Simulation summary

| Compound | Space group | Case | Theory | Remark | Result |
|---|---|---|---|---|---|
| Ga3P2As | #156 | neutral As antisite on the P site (site 1 of 2), 24-atom cell | DFT (r2SCAN) | - | average outward breathing displacement of the defect's nearest neighbours 0.054 Å; maximum host-atom displacement Δr_max 0.071 Å |
| Ge2SiCN4O2 | #1 | - | SevenNet-l3i5 (machine-learned potential) | - | enthalpy of formation -0.61 eV per atom |
| ordered In0.6Ga0.4P0.6As0.4 | #8 | - | PET-MAD-S 1.6 (machine-learned potential) | - | Voigt–Reuss–Hill shear modulus 35.31 GPa; E_VRH 89.56 GPa |
| Cu3Al | #47 | neutral missing Cu atom (next to 4 Al and 8 Cu), 32-atom cell, Al-rich | DFT (PBEsol) | - | formation energy E_f 0.81 eV |
| Si7Ge | Cm | - | Tersoff (force field) | - | volume 20.3 A^3/atom |
| TaSiC2 | R3m | neutral Si vacancy, 28-atom cell | DFT (r2SCAN) | - | mean density of states in a window of roughly ±0.4 eV centred on E_F 0.263 states/eV per atom |
| GaAlNP | #156 | - | DFT (PBEsol) | - | stiffness matrix element C44 50.50 GPa; Hill-averaged Poisson ratio 0.288; H_V (empirical estimate) 8.517 GPa; longitudinal sound speed in the polycrystalline material 7.001 km/s; transverse elastic wave velocity in the polycrystal 3.820 km/s; Debye characteristic temperature from elastic data 511.9 K |
| chalcopyrite LiInSe2 | #122 | (110)-oriented surface, 6.3 Å film | PBEsol+D3(BJ) | doubtful: it includes the strain energy of another functional's geometry | specific surface energy 0.71 J/m2 |
| ordered Sn1.5Si1.5N4 | #174 | - | DFT (r2SCAN) | - | lattice parameter a 8.218 Å; unit-cell edge length c 3.144 Å |
| LuTlSe2 | R-3m | P substituting for Se, 12.5% P | DFT (r2SCAN) | - | lattice parameter a 4.082 Å; unit-cell edge length c 22.77 Å; mean distance between the dopant and its 3 nearest neighbours 2.767 Å; per-atom volume change ΔV/V_0 -2.239 % |
| willemite-II Si3N4 | - | neutral O interstitial defect, 56-atom cell, N-rich | DFT (r2SCAN) | doubtful: it includes the strain energy of another functional's geometry | formation energy E_f 2.04 eV |
| In2GaN3 | P3m1 | Al substituting for Ga (site 1 of 2), 1 in 6 | DFT (PBE) | - | lattice parameter a 3.454 Å; unit-cell edge length c 16.92 Å; mean distance between the dopant and its 4 nearest neighbours 1.980 Å; per-atom volume change ΔV/V_0 -0.580 % |